{"formula": "3R-calcium digermanide", "sg": "R-3m", "xc": "HSE06 + spin-orbit coupling", "undoped Seebeck coefficient with scattering by density of states (300 K) [μV/K]": 18, "undoped Seebeck coefficient with scattering by density of states (600 K) [μV/K]": 56, "undoped Seebeck coefficient with scattering by density of states (900 K) [μV/K]": 68}